First-principles data

[r2SCAN] amorphous InGaZnO4, In atom (bonded to 5 O; to 6 O without the defect; 2.42 Å from the defect) at an O vacancy (charge +2; the missing O was bonded to 1 In, 1 Ga and 2 Zn; nearest metals Zn at 2.2 Å, Zn at 2.4 Å, In at 2.4 Å, Ga at 3.0 Å and In at 3.6 Å) (remark: such values missed their lab check, which had only other elements; a learned potential made the glass; includes a lasting rearrangement of the glass): ¹¹⁵In nuclear quadrupole coupling constant (C_Q) = -227 MHz, electric-field-gradient (EFG) asymmetry η = 0.68